Computed values

- Rb4Ce3NpS8 in R-3m: r2SCAN+rVV10 electron band mass 0.87 m_e
- KWSbO6 in Ima2: DFT (r2SCAN) electron band mass 2.10 m_e
- UCl2F2 in C2/m, #12: r2SCAN+rVV10 electron band mass 27.00 m_e
- RbK2H3 in Immm, #71: DFT (r2SCAN) electron band mass 0.54 m_e
- MgFeInO4 in Imma: r2SCAN+U electron band mass 15.00 m_e
- AgPdCl3 in C2/m, #12: r2SCAN+rVV10 electron band mass 1.20 m_e
- Cs3SrCd2Br9 in P-3m1, #164: r2SCAN+rVV10 electron band mass 0.30 m_e
- CsAgSnF6 in P312, #149: DFT (r2SCAN) electron band mass 0.67 m_e
- CaPrO(BO3) in Pnma, #62: DFT (r2SCAN) electron band mass 0.63 m_e
- CsInSnBr4 in I4mm, #107: r2SCAN+rVV10 electron band mass 0.28 m_e
- SrCdBiI in R-3m: r2SCAN+rVV10 electron band mass 0.08 m_e
- Rb2InP2S7 in C2/m: r2SCAN+rVV10 electron band mass 1.00 m_e
- Ba2CaWO6 in R-3: DFT (r2SCAN) electron band mass 0.90 m_e
- Ba3TeS2 in Immm, #71: r2SCAN+rVV10 electron band mass 0.45 m_e
- Tl2BeSnSe4 in I-4, #82: r2SCAN+rVV10 electron band mass 0.97 m_e
- AuSbCl6 in P-1, #2: r2SCAN+rVV10 electron band mass 0.92 m_e
- Ba3Si2As4 in C2/c, #15: r2SCAN+rVV10 electron band mass 0.31 m_e
- VO(OH)2 in C2/c: r2SCAN+U+rVV10 electron band mass 1.30 m_e
- InAlAs2 in R3m, #160: r2SCAN+rVV10 electron band mass 0.09 m_e
- CaYAgTe2Se in Cmcm: r2SCAN+rVV10 electron band mass 0.66 m_e
- LiNbSe3 in Cc, #9: DFT (r2SCAN) electron band mass 2.40 m_e
- InCrO4 in Cmcm, #63: r2SCAN+U electron band mass 5.60 m_e
- Sr4AsPCl2 in P2/m: r2SCAN+rVV10 electron band mass 0.47 m_e
- Na2ScReO6 in R-3: DFT (r2SCAN) electron band mass 0.66 m_e
- K3AuH2 in P2_1/m, #11: r2SCAN+rVV10 electron band mass 0.68 m_e
- Cs2PtCl3F in Amm2: r2SCAN+rVV10 electron band mass 1.20 m_e
- LiYPaS4 in Imma, #74: r2SCAN+rVV10 electron band mass 1.00 m_e
- BaZnMn2F8 in P2/m: r2SCAN+U electron band mass 0.53 m_e
- RbCrP2Se5S2 in C2, #5: r2SCAN+rVV10 electron band mass 3.90 m_e
- CsMgCrF6 in P312, #149: r2SCAN+U electron band mass 20.00 m_e
- LiAg2IBr6 in P1, #1: r2SCAN+rVV10 electron band mass 1.20 m_e
- LuTiO3 in Cc, #9: r2SCAN+U electron band mass 3.30 m_e